delafossite cuprous ferrite (R3̄m, rhombohedral) | Meep, on r2SCAN+U with the gap of HSE06 | extinction ratio of the wire-grid polariser at a wavelength of 365 nm: 12.2 dB | transmission of the wire grid at 365 nm: 76 %
Re1 Si12 Ti3 W2 (P2, monoclinic) | Meep, on r2SCAN | extinction ratio of the wire-grid polariser at a wavelength of 365 nm: 57.8 dB | transmission of the wire grid at 365 nm: 58 %
S1 Se2 Sn3 (Pnma, orthorhombic) | Meep, on r2SCAN+rVV10 with the gap of HSE06 | extinction ratio of the wire-grid polariser at a wavelength of 365 nm: 40.4 dB | transmission of the wire grid at 365 nm: 62 %
Dy2 Se5 (Cmcm, orthorhombic) | Meep, on r2SCAN | extinction ratio of the wire-grid polariser at a wavelength of 365 nm: 11.0 dB | transmission of the wire grid at 365 nm: 75 %